| Crystal | Space group | Case | Method | Result |
|---|---|---|---|---|
| TaN | P-6m2 | - | DFT-r2SCAN | ⟨q_Bader⟩ (Ta) 1.62 e; ⟨q_Bader⟩ (N) -1.62 e |
| Ta/N co-substituted polar orthorhombic Hf0.5Zr0.5O2, Ta at 3.12% of the cation sublattice and N at 1.56% of the anion sublattice | - | zero pressure, one Zr16Hf15TaO63N SQS | r2SCAN+rVV10 | mean atomic charge of Ta from Bader analysis 2.96 e; mean atomic charge of Hf from Bader analysis 2.73 e; mean atomic charge of Zr from Bader analysis 2.69 e; mean atomic charge of O from Bader analysis -1.35 e; mean atomic charge of N from Bader analysis -1.64 e |